Compound; Space group; System; Method; Result
Ba2Cu2Cd2S5; C2/m; +2% uniaxial strain along [001], other dimensions held; DFT (r2SCAN); "lowest optical phonon at the zone centre (negative if imaginary) 39.69 cm⁻¹; mean electronic relative permittivity 6.135; long-wavelength refractive index (mean over directions) 2.477"
Al2BP3; Imm2; +1.5% biaxial strain in the (001) plane; DFT (LDA); calculated band gap 0.7 eV